DFT results

We ran r²SCAN on TaPd₂Pt₄ (C2/m) and found that its occupation n_5d per Ta atom is 3.7, its DOS-weighted average of E − EF over occupied Ta 5d states is -3.63 eV, its occupation n_4d per Pd atom is 9.2, its DOS-weighted average of E − EF over occupied Pd 4d states is -3.41 eV, its occupation n_5d per Pt atom is 8.9 and its DOS-weighted average of E − EF over occupied Pt 5d states is -3.47 eV.
When LiBaNb₂O₆F (I4̄m2) is calculated with r²SCAN, the occupation n_2p per F atom is 5.8 and the barycentre of the filled part of the F 2p band referenced to the valence band edge Ev is -4.04 eV.